Simulation summary

* TaMoS4 in P-6m2, hexagonal, at 6 GPa: r²SCAN density of states within about 0.2 eV of the Fermi level 0.385 states/eV per atom
* cubic perovskite SrNbO3 in Pm-3m, -1% uniaxial strain along [110]: GGA-PBE (remark: doubtful) density of states within about 0.2 eV of the Fermi level 0.250 states/eV per atom
* LiAg2Tl in I4/mmm, tetragonal, fixed LiPd2Tl cell: GGA-PBE density of states within about 0.2 eV of the Fermi level 0.268 states/eV per atom, mean Fermi velocity 12.41 10⁵ m/s
* bct tin in I4/mmm, tetragonal: LDA density of states within about 0.2 eV of the Fermi level 0.529 states/eV per atom, mean Fermi velocity 15.05 10⁵ m/s, shear modulus (Hill average) 14.60 GPa, Young's modulus (Hill average) 40.39 GPa, elastic constant C11 65.13 GPa, elastic constant C12 49.61 GPa [experimental value: Sn (I41/amd): shear modulus 21 GPa (polycrystal, rolled); Sn (β, I41/amd): Young's modulus 50 GPa (298 K)]
* NiPd2Zn in P4/mmm, tetragonal, fixed NiCu2Zn cell: AM05 density of states within about 0.2 eV of the Fermi level 0.970 states/eV per atom, mean Fermi velocity 3.239 10⁵ m/s, spin polarisation near the Fermi level -8.62 %, largest spin moment on one atom 0.299 μB
* MoSn2S6 in C2/m, monoclinic, -2% strain applied along the [100] axis: rev-vdW-DF2 density of states within about 0.2 eV of the Fermi level 0.457 states/eV per atom, spin polarisation near the Fermi level 44.34 %, largest spin moment on one atom 0.566 μB, energy relative to the unstrained cell 3.503 meV/atom, uniaxial stress, positive in tension -2.487 GPa
* fluorite-type nickel disilicide: MS2 density of states within about 0.2 eV of the Fermi level 0.296 states/eV per atom, mean Fermi velocity 6.305 10⁵ m/s
* Sb2Ga2PAs3 in Cm: PBE+D3 (remark: doubtful) density of states within about 0.2 eV of the Fermi level 0.095 states/eV per atom
* SnMoSSe3 in P3m1, trigonal: GGA-PBE density of states within about 0.2 eV of the Fermi level 0.383 states/eV per atom
* Ru5Rh in C2/m, monoclinic, (001) biaxial strain, ε = +1.6%: r²SCAN density of states within about 0.2 eV of the Fermi level 1.061 states/eV per atom, energy relative to the unstrained cell 14.97 meV/atom, mean in-plane stress, positive in tension 10.83 GPa
* GaSbSTe2 in Pm: r²SCAN (remark: doubtful) density of states within about 0.2 eV of the Fermi level 0.083 states/eV per atom
* rutile palladium dioxide, at 4 GPa: GGA-PBEsol density of states within about 0.2 eV of the Fermi level 0.834 states/eV per atom
* CoPd2NiGe4 in Pm, monoclinic, -0.75% strain applied along the [001] axis: LAK density of states within about 0.2 eV of the Fermi level 0.278 states/eV per atom
* NbCu2 in Fd-3m, cubic: GGA-PBE density of states within about 0.2 eV of the Fermi level 1.528 states/eV per atom
* Ni2GaAs in Pmn21, orthorhombic, +1% strain applied along the [010] axis: GGA-PBE density of states within about 0.2 eV of the Fermi level 0.389 states/eV per atom, energy relative to the unstrained cell 0.400 meV/atom, uniaxial stress, positive in tension 0.955 GPa
* NbSnS3Se in P3m1, trigonal: PBE+D3(BJ) density of states within about 0.2 eV of the Fermi level 0.381 states/eV per atom
* PtPdSi2 in P21/m, monoclinic: GGA-PBE density of states within about 0.2 eV of the Fermi level 0.250 states/eV per atom
* MoReS2Se2 in P-6m2, +1.5% biaxial strain in the (0001) plane, other dimensions held: r²SCAN+D3(BJ) density of states within about 0.2 eV of the Fermi level 0.598 states/eV per atom, energy relative to the unstrained cell 4.702 meV/atom, mean in-plane stress, positive in tension 2.244 GPa
* ZrPtSi2 in Pmc21: GGA-PBEsol density of states within about 0.2 eV of the Fermi level 0.498 states/eV per atom
* SiSn in P-3m1: rSCAN density of states within about 0.2 eV of the Fermi level 0.216 states/eV per atom
* Nb2CGe in P63/mmc, hexagonal, fixed Nb2CIn cell: WC density of states within about 0.2 eV of the Fermi level 0.534 states/eV per atom
* IrCo3Si4 in Pm, monoclinic, fixed IrPd3Si4 cell: LDA density of states within about 0.2 eV of the Fermi level 0.819 states/eV per atom, largest spin moment on one atom 0.001 μB
* hcp tantalum metal: revPBE density of states within about 0.2 eV of the Fermi level 1.292 states/eV per atom
* CdSnTe2 in P4mm, tetragonal: LAK density of states within about 0.2 eV of the Fermi level 0.242 states/eV per atom, mean Fermi velocity 5.432 10⁵ m/s